1. monoclinic Pt3S2Se4 (space group C2/m), -2.4% biaxial strain in the (001) plane, other dimensions held: PBE+D3(BJ) lowest ω_opt(Γ) (< 0 if imaginary) 98.64 1/cm
2. NaMgBO3 (space group C2/c): LAK (remark: doubtful: it includes the strain energy of another functional's geometry) ΔHf -2.7 eV/atom